Simulation summary

Within DFT (PBEsol), in-plane diffusion of Ag in the Σ = 7 (321)[-111] symmetric tilt grain boundary of Au (fcc) (remark: the same calculation in r2SCAN missed its lab check) is found to have a ΔE_sub of Ag relative to the most stable Ag state there of 0.00 eV, a relative stability of the Ag_Au–V_Au pair (energy above the most stable Ag state there) of 0.35 eV and an energy difference between the Ag interstitial or interstitialcy and the most stable state of Ag there of 0.77 eV.

Within r2SCAN meta-GGA, Ag diffusion along the Σ5 (310)[001] symmetric tilt grain boundary in fcc Cu (remark: this method missed its lab check) is found to have a ΔE_sub of Ag relative to the most stable Ag state there of 0.00 eV, a relative stability of the Ag_Cu–V_Cu pair (energy above the most stable Ag state there) of 0.56 eV and an energy difference between the Ag interstitial or interstitialcy and the most stable state of Ag there of 0.25 eV.